With HSE06 on r2SCAN geometries, we obtain for an O atom (bonded to 2 Ga and 1 Zn; 3.45 Å from the defect) at an O vacancy holding two H (charge 0; as two H on metals; the missing O was bonded to 2 Ga and 1 Zn; nearest metals Ga at 1.8 Å, Zn at 1.9 Å, Ga at 2.2 Å, Zn at 3.2 Å and Ga at 3.2 Å) in amorphous Ga-Zn mixed oxide with a molar Ga-to-Zn ratio of 1:1 (remark: such values missed their lab check; a learned potential made the glass) a C_Q (e²qQ/h) of ¹⁷O of 6.19 MHz. Calculations on an O atom (bonded to 2 Ga and 1 Zn; 2.97 Å from the defect) at an O vacancy holding one H (charge +1; as H on metal; the missing O was bonded to 2 In and 2 Zn; nearest metals In at 2.0 Å, Zn at 2.2 Å, In at 2.2 Å, Zn at 2.3 Å and Ga at 3.4 Å) in low-density non-crystalline InGaZnO4 (mass density 5.24 g/cm³) with HSE06 on r2SCAN geometries (remark: such values missed their lab check; a learned potential made the glass) yield a C_Q (e²qQ/h) of ¹⁷O of 4.31 MHz. With r2SCAN, we obtain for an O atom (bonded to 1 Ga and 3 Zn; 3.21 Å from the defect) at interstitial H (charge -1; as a hydroxyl; nearest metals Ga at 2.3 Å, Zn at 2.4 Å, Ga at 2.7 Å, Ga at 2.8 Å and Zn at 2.9 Å) in amorphous Ga-Zn mixed oxide with a molar Ga-to-Zn ratio of 1:2 (remark: such values missed their lab check; a learned potential made the glass; metals trap two of the electrons, and in HSE06 such forms are almost never as stable as charge +1) a C_Q (e²qQ/h) of ¹⁷O of 2.92 MHz and an electric field gradient asymmetry parameter of 0.46. With HSE06 on r2SCAN geometries, we obtain for an O atom (bonded to 4 In; 2.89 Å from the defect) at an O vacancy holding one H (charge +1; as H on metal; the missing O was bonded to 2 In and 1 Zn; nearest metals In at 2.1 Å, In at 2.1 Å, Zn at 2.2 Å, In at 3.2 Å and Zn at 3.2 Å) in amorphous In-Ga-Zn oxide (In:Ga:Zn = 5:1:3) (remark: such values missed their lab check; a learned potential made the glass) a C_Q (e²qQ/h) of ¹⁷O of -2.64 MHz. With r2SCAN, we obtain for an O atom (bonded to 2 Ga and 1 Zn at 1.83 to 1.93 Å) in amorphous Ga-Zn mixed oxide with a molar Ga-to-Zn ratio of 2:1 (quenched structure 2, no defects) (remark: such values missed their lab check; a learned potential made the glass) a C_Q (e²qQ/h) of ¹⁷O of 4.60 MHz and an electric field gradient asymmetry parameter of 0.14. Calculations on an O atom (bonded to 4 In; 3.83 Å from the defect) at an O vacancy (charge +2; the missing O was bonded to 3 In; nearest metals In at 2.5 Å, In at 2.9 Å, In at 3.2 Å, In at 3.6 Å and In at 3.8 Å) in amorphous In2O3 (a-In2O3) with r2SCAN (remark: such values missed their lab check; a learned potential made the glass; includes a lasting rearrangement of the glass; the sign means little, as η is near 1) yield a C_Q (e²qQ/h) of ¹⁷O of -2.70 MHz and an electric field gradient asymmetry parameter of 0.98. Calculations on an O atom (bonded to 4 In; 3.88 Å from the defect) at interstitial H (charge -1; as a hydroxyl; nearest metals Zn at 2.5 Å, Ga at 2.5 Å, Zn at 2.5 Å, In at 2.6 Å and In at 2.8 Å) in amorphous mixed oxide of indium, gallium and zinc in the atomic proportions 3:1:1 with LAK on r2SCAN geometries (remark: such values missed their lab check; a learned potential made the glass; it may ionize in a larger cell; metals trap two of the electrons, and in HSE06 such forms are almost never as stable as charge +1; includes a lasting rearrangement of the glass) yield a C_Q (e²qQ/h) of ¹⁷O of 3.07 MHz. Calculations on an O atom (bonded to 2 In and 1 Ga; to 3 In and 1 Ga without the defect; 2.95 Å from the defect) at an O vacancy (charge +2; the missing O was bonded to 2 In and 1 Ga; nearest metals In at 2.4 Å, In at 2.5 Å, Ga at 3.0 Å, In at 3.2 Å and Ga at 3.4 Å) in amorphous In-Ga mixed oxide with a molar In-to-Ga ratio of 3:1 with HSE06 on r2SCAN geometries (remark: such values missed their lab check; a learned potential made the glass) yield a C_Q (e²qQ/h) of ¹⁷O of 4.23 MHz. Calculations on an O atom (bonded to 2 In and 1 Ga; 2.74 Å from the defect) at interstitial H (charge -1; as a hydroxyl; nearest metals Zn at 2.6 Å, Zn at 2.6 Å, Ga at 2.6 Å, Ga at 2.6 Å and In at 2.9 Å) in amorphous mixed oxide of indium, gallium and zinc in the atomic proportions 1:1:2 with HSE06 on r2SCAN geometries (remark: such values missed their lab check; a learned potential made the glass; metals trap two of the electrons, and in HSE06 such forms are almost never as stable as charge +1; includes a lasting rearrangement of the glass) yield a C_Q (e²qQ/h) of ¹⁷O of 3.78 MHz. With HSE06 on r2SCAN geometries, we obtain for an O atom (bonded to 2 Ga and 1 Zn at 1.84 to 1.94 Å) in amorphous mixed oxide of indium, gallium and zinc in the atomic proportions 2:3:1 (quenched structure 1, no defects) (remark: such values missed their lab check; a learned potential made the glass) a C_Q (e²qQ/h) of ¹⁷O of 4.95 MHz. Calculations on an O atom (bonded to 3 In and 1 Zn; 2.65 Å from the defect) at interstitial H (charge -1; as H on metal; nearest metals Ga at 1.6 Å, Zn at 2.0 Å, In at 2.7 Å, Zn at 3.0 Å and Zn at 3.3 Å) in amorphous In-Ga-Zn oxide (In:Ga:Zn = 4:2:3) with LAK on r2SCAN geometries (remark: such values missed their lab check; a learned potential made the glass; usually not the lowest form at this charge) yield a C_Q (e²qQ/h) of ¹⁷O of 2.30 MHz. With LAK on r2SCAN geometries, we obtain for an O atom (bonded to 2 In and 1 Ga at 1.81 to 2.17 Å) in amorphous mixed oxide of indium, gallium and zinc in the atomic proportions 2:2:1 (quenched structure 3, no defects) (remark: such values missed their lab check; a learned potential made the glass) a C_Q (e²qQ/h) of ¹⁷O of 3.90 MHz. Calculations on an O atom (bonded to 3 In and 1 Zn; 3.65 Å from the defect) at an O vacancy (charge +2; the missing O was bonded to 3 In and 1 Zn; nearest metals In at 2.4 Å, In at 2.4 Å, In at 2.4 Å, Zn at 2.9 Å and In at 3.2 Å) in amorphous mixed oxide of indium, gallium and zinc in the atomic proportions 3:1:2 with LAK on r2SCAN geometries (remark: such values missed their lab check; a learned potential made the glass) yield a C_Q (e²qQ/h) of ¹⁷O of 2.65 MHz. With HSE06 on r2SCAN geometries, we obtain for an O atom (bonded to 2 In and 2 Zn; 3.26 Å from the defect) at interstitial H (charge +1; as a hydroxyl; nearest metals Zn at 2.3 Å, Ga at 2.4 Å, Zn at 2.9 Å, Zn at 3.0 Å and In at 3.0 Å) in amorphous mixed oxide of indium, gallium and zinc in the atomic proportions 2:1:1 (remark: such values missed their lab check; a learned potential made the glass; the structure isn't a minimum in HSE06) a C_Q (e²qQ/h) of ¹⁷O of -1.34 MHz. With HSE06 on r2SCAN geometries, we obtain for an O atom (bonded to 1 In and 2 Ga; 3.46 Å from the defect) at an O vacancy holding one H (charge +1; as H on metal; the missing O was bonded to 1 In and 3 Ga; nearest metals Ga at 2.1 Å, Ga at 2.1 Å, In at 2.2 Å, Ga at 2.4 Å and Ga at 3.2 Å) in amorphous In-Ga mixed oxide with a molar In-to-Ga ratio of 1:2 (remark: such values missed their lab check; a learned potential made the glass) a C_Q (e²qQ/h) of ¹⁷O of 5.57 MHz. With LAK on r2SCAN geometries, we obtain for an O atom (bonded to 2 Ga and 1 Zn; 3.49 Å from the defect) at interstitial H (charge -1; as H on metal; nearest metals Ga at 1.6 Å, Ga at 2.5 Å, Zn at 2.8 Å, Zn at 2.9 Å and Zn at 3.4 Å) in amorphous mixed oxide of indium, gallium and zinc in the atomic proportions 1:3:2 (remark: such values missed their lab check; a learned potential made the glass; usually not the lowest form at this charge; includes a lasting rearrangement of the glass) a C_Q (e²qQ/h) of ¹⁷O of -4.14 MHz. With r2SCAN, we obtain for an O atom (bonded to 3 Zn; 2.68 Å from the defect) at an O vacancy (charge +2; the missing O was bonded to 1 Ga and 3 Zn; nearest metals Zn at 2.2 Å, Ga at 2.5 Å, Zn at 2.6 Å, Zn at 2.7 Å and Zn at 3.4 Å) in amorphous mixed oxide of indium, gallium and zinc in the atomic proportions 1:3:6 (remark: such values missed their lab check; a learned potential made the glass) a C_Q (e²qQ/h) of ¹⁷O of 4.30 MHz and an electric field gradient asymmetry parameter of 0.53. Calculations on an O atom (bonded to 4 Zn; to 5 Zn without the defect; 2.97 Å from the defect) at an O vacancy (charge 0; the missing O was bonded to 4 Zn; nearest metals Zn at 1.5 Å, Zn at 1.7 Å, Zn at 2.0 Å, Zn at 2.1 Å and Zn at 2.8 Å) in amorphous Ga-Zn mixed oxide with a molar Ga-to-Zn ratio of 1:5 with HSE06 on r2SCAN geometries (remark: such values missed their lab check; a learned potential made the glass) yield a C_Q (e²qQ/h) of ¹⁷O of -2.49 MHz. Calculations on an O atom (bonded to 3 In; 2.72 Å from the defect) at an O vacancy holding one H (charge +1; as H on metal; the missing O was bonded to 3 In and 1 Zn; nearest metals Zn at 1.8 Å, In at 2.1 Å, In at 2.3 Å, In at 2.6 Å and In at 3.4 Å) in amorphous In-Zn mixed oxide with a molar In-to-Zn ratio of 2:1 with LAK on r2SCAN geometries (remark: such values missed their lab check; a learned potential made the glass) yield a C_Q (e²qQ/h) of ¹⁷O of -3.83 MHz. Calculations on an O atom (bonded to 2 In and 1 Ga; 2.69 Å from the defect) at an O vacancy holding two H (charge 0; as two H on metals; the missing O was bonded to 3 In; nearest metals In at 1.7 Å, In at 2.3 Å, In at 2.3 Å, In at 3.1 Å and In at 3.6 Å) in amorphous mixed oxide of indium, gallium and zinc in the atomic proportions 10:1:1 with HSE06 on r2SCAN geometries (remark: such values missed their lab check; a learned potential made the glass) yield a C_Q (e²qQ/h) of ¹⁷O of 4.58 MHz.